Q: What does rev-vdW-DF2//r2SCAN+rVV10 give for the reaction Si-H* + HfI4 → Si-HfI3* + HI (ligand exchange on a hydrogen-ended surface) on H-terminated Si(100)-(2×1) with one H per dimer atom (1.18 nm² slab cell) (remark: not checked against measurements)?
A: The activation energy from the adsorbed state is 1.64 eV, the apparent barrier referenced to separated reactants is 1.18 eV, the reverse barrier from the adsorbed products is 0.30 eV and the max(Ej − Ei) over all states i and later states j of the reaction path, including the desorbed state is 1.64 eV.

Task: estimate the HSE06-D3(BJ)//r2SCAN+rVV10 result for the etch step (*O)2GeF2 + HF(g) → (*O)GeF3 + *OH (HF breaking the Ge-O back bond; once the site has reacted with 1 HF; Ge in place of the reacting Si atom) on single-silanol-terminated (101) surface of α-cristobalite SiO2 with a hydroxyl density of 4.9 nm⁻² (periodic slab with a lateral area of 1.63 nm²) (remark: r2SCAN+rVV10 missed its lab check on barriers).
Answer: activation energy from the adsorbed state 0.97 eV, ΔE‡ measured from the separated reactants 0.35 eV and backward barrier 0.56 eV